First-principles data

| compound | space group | case | functional | remark | result |
|---|---|---|---|---|---|
| Zn6Ag2B | #225 | - | rev-vdW-DF2 | doubtful | density of states within about 0.2 eV of the Fermi energy 0.363 states/eV per atom |
| CdHgBi2As2 | #6 | - | optPBE-vdW | - | density of states within about 0.2 eV of the Fermi energy 0.298 states/eV per atom |
| MgZr3N | #47 | uniaxial ε_[100] = -3.6%, ε⊥ = 0 | PBEsol | - | density of states within about 0.2 eV of the Fermi energy 0.662 states/eV per atom; E_strained − E_unstrained 16.26 meV per atom; uniaxial stress σ (positive in tension) -7.620 GPa |
| CdHfZn | #107 | - | OFR2 | - | density of states within about 0.2 eV of the Fermi energy 0.529 states/eV per atom; average Fermi velocity 5.449 10⁵ m/s |